First-principles data

Formula	Symmetry	Case	Functional	Remark	Pt site-projected magnetic moment inside the PAW augmentation sphere, defect charge +2 [μ_B]	Pt site-projected magnetic moment inside the PAW augmentation sphere, defect charge 0 [μ_B]	Pt site-projected magnetic moment inside the PAW augmentation sphere, defect charge -1 [μ_B]	Pt site-projected magnetic moment inside the PAW augmentation sphere, defect charge -2 [μ_B]
InAl7N8	Cm	Pt on In's site, an ordered alloy	r2SCAN	the spin is unsure	0.42	1.36	0.93	0.47